Computed values

Task: estimate the r2SCAN result for Nb substituting for Ta in monoclinic HfZrTaSi6 in P2 (1 out of 4).
Answer: substitutional energy -0.21 eV